DFT results

Within r2SCAN, the magnesium tin phosphide MgSnP2 (I-42d, No. 122) is found to have a change of the gap with temperature near 300 K at a fixed lattice, with r2SCAN's phonons of -0.485 meV/K.

Within r2SCAN, Li2ZnSnS4 (Pc) is found to have a change of the gap with temperature near 300 K at a fixed lattice, with r2SCAN's phonons of -0.877 meV/K.

Ca2Si5N8 (Cc, No. 9) was studied in r2SCAN, where its change of the gap with temperature near 300 K at a fixed lattice, with r2SCAN's phonons equals -0.515 meV/K.

Within r2SCAN, karrooite (magnesium dititanate) (Cmcm, No. 63) is found to have a change of the gap with temperature near 300 K at a fixed lattice, with r2SCAN's phonons of -0.368 meV/K.

Within r2SCAN, MgHfO3 (R3c) is found to have a change of the gap with temperature near 300 K at a fixed lattice, with r2SCAN's phonons of -0.954 meV/K.

Within r2SCAN, BaBe(AsO4)F (Cc, No. 9) is found to have a change of the gap with temperature near 300 K at a fixed lattice, with r2SCAN's phonons of -1.939 meV/K.

Within r2SCAN, potassium metaborate (R-3c, No. 167) is found to have a change of the gap with temperature near 300 K at a fixed lattice, with r2SCAN's phonons of -1.052 meV/K.